r²SCAN gives Mg$_3$Pt$_2$Ag (space group Cmmm) a partial DOS of Pt 5d states at E$_F$ per eV and Pt atom of 0.17 and a partial DOS of Ag 4d states at E$_F$ per eV and Ag atom of 0.028.

r²SCAN predicts that Ba3Cu2Au4 (space group C2/m) has a closest Cu–Au contact distance of 2.58 Å and a closest Ba–Au contact distance of 3.38 Å.

r²SCAN predicts that SrIr2Ga5 (space group Immm) (remark: metallic, and in good metals electrons carry most of the heat) has a Pugh's ratio B/G of 2.09, a longitudinal wave velocity of 3.62 km/s, a v$_t$ of 1.96 km/s, an average sound velocity of 2.19 km/s, a Debye temperature of 245 K and a minimum lattice thermal conductivity of 0.59 W/m·K.

r²SCAN gives RbHg(HF$_2$)F$_4$ (space group P$\bar{1}$) an electron density-of-states effective mass of 32 m₀, a CB effective density of states at 300 K of 4.5e+21 per cm³, a gap to the next-higher conduction band of 4.72 eV, a hole effective mass of 4.8 m₀, a hole density-of-states effective mass of 11 m₀ and a VB effective density of states at 300 K of 9e+20 per cm³.

r²SCAN predicts that Ca$_5$SnS$_6$ (space group C2/m) has a closest Ca–S contact distance of 2.82 Å and a closest Sn–S contact distance of 2.91 Å.

r²SCAN predicts that Ag$_3$In$_8$Ga (space group Pm$\bar{3}$m) has a second-order elastic constant C$_{11}$ of 68.4 GPa, a second-order elastic constant C$_{12}$ of 44.7 GPa and a second-order elastic constant C$_{44}$ of 16.9 GPa.

r²SCAN gives Ag$_3$Bi$_3$TiS$_8$ (space group R$\bar{3}$m) an average Bader charge of Ag of 0.52 e, an average Bader charge of Bi of 1.34 e, an average Bader charge of Ti of 1.89 e and an average Bader charge of S of -0.94 e.

r²SCAN predicts that YPt$_2$Si$_2$ (space group I4/mmm) has a resistivity–mean free path product along the worst axis of 12.6 ×10⁻¹⁶ Ω m².

r2SCAN+rVV10 predicts that BaHgGeS$_4$ (space group Ama2) has a Ge 4p electron count per atom (filled states) of 2.2, a S 3p electron count per atom (filled states) of 4.9 and a mean energy of the filled sulfur 3p states measured from the valence band edge of -2.00 eV.

r²SCAN predicts that Cs$_3$NaNp$_2$O$_9$ (space group P$\bar{3}$m1) has a Cs 5p electron count per atom (filled states) of 5.9, a mean energy of the filled cesium 5p states measured from the valence band edge of -6.19 eV, a Np 6d electron count per atom (filled states) of 1.7, a mean energy of the filled neptunium 6d states measured from the valence band edge of -3.17 eV, a Np 5f electron count per atom (filled states) of 3.5 and a mean energy of the filled neptunium 5f states measured from the valence band edge of -2.04 eV.

r²SCAN gives La$_5$NiIn$_2$ (space group Pbam) a R at λ = 450 nm of 53 %, a R at λ = 550 nm of 57 %, a R at λ = 633 nm of 54 % and a R at λ = 650 nm of 55 %.

HSE06 predicts that Sr2Y2Cu2O7 (space group Ima2) has a theoretical smallest direct band-gap energy E$_g$,dir of 3.41 eV.

r²SCAN gives ErPdAl (space group Pnma) an average Bader charge of Er of 1.54 e, an average Bader charge of Pd of -2.54 e and an average Bader charge of Al of 1.00 e.

r²SCAN gives CuAu (space group C2/m) a CIELAB lightness of 84, a CIELAB red-green coordinate a* of 1, a CIELAB b* (+ yellow, − blue) of 9 and a C* (CIELAB color) of 9.

r2SCAN+SOC predicts that Ca2MgCrN4 (space group Pmn21) has a r2SCAN gap with SOC of 1.80 eV.

r2SCAN+U+rVV10 gives KTiCl$_3$ (space group P1) a second-order elastic constant C$_{45}$ of 0.0 GPa, a second-order elastic constant C$_{46}$ of -0.2 GPa and a second-order elastic constant C$_{56}$ of 0.0 GPa.

r2SCAN+rVV10 predicts that BiScS$_2$ (space group C2/c) has a bulk modulus B$_0$ of 68 GPa.

r2SCAN+U gives Na$_2$Co$_2$MnO$_6$ (space group C2/m) an avg. Bader vol. (Na) of 7.9 Å3, an avg. Bader vol. (Co) of 7.3 Å3, an avg. Bader vol. (Mn) of 6.7 Å3 and an avg. Bader vol. (O) of 12.6 Å3.

r2SCAN shifted to the HSE06 gap gives Cs$_2$UO$_2$F$_4$ (space group C2/m) an energy at which direct absorption first reaches 1 per micrometre of 6.15 eV, a theoretical absorption onset relative to the band gap of 1.15 eV, an energy at which direct absorption first reaches 10 per micrometre of 6.50 eV, a direct-transition absorption coefficient α(589 nm) of 0.00 per μm and a η$_{max}$ of an ideal 0.5 μm thick solar cell (direct transitions only) of 0.0 %.

r2SCAN+U predicts that RbPu(SO$_4$)$_2$ (space group P2/c) has a volume of 15.5 Å3/atom.

r²SCAN gives V$_5$Ru$_2$ (space group C2/m) a free-carrier plasma frequency of 5.02 eV, a root mean square (RMS) electron velocity on the Fermi surface of 4.60 ×10⁵ m/s, a product of electrical resistivity ρ and carrier mean free path λ of 9.83 ×10⁻¹⁶ Ω m², a min. plasma freq. of 4.85 eV, a largest principal plasma frequency of 5.16 eV and a product of resistivity and electron mean free path along the most favourable axis of 9.43 ×10⁻¹⁶ Ω m².

r²SCAN gives LaGaSi (space group Pmma) an E$_{form}$ of -0.80 eV atom⁻¹.

r2SCAN+U gives Ba$_2$Mn(OH)$_6$ (space group P2$_1$/c) a H 1s electron count per atom (filled states) of 0.3 and a mean energy of the filled hydrogen 1s states measured from the valence band edge of -6.70 eV.

r²SCAN predicts that Mo2CoNi (space group Pmm2) has a Ni quadrupolar coupling magnitude of 4.90 MHz and a highest ν$_{NQR}$(Ni) of 2.62 MHz.